According to PBEsol ΔSCF on r²SCAN geometries, As on N's site next to a vacancy of N in wurtzite GaN (P63mc) (charge +3, atom: Ga with 2 N at 1.86 Å and 1 As at 2.24 Å, 2.2 Å from the defect) (remark: such values missed their lab check, which had only other elements) has a ΔBE(Ga 2p) vs. defect-free bulk of 1.63 eV.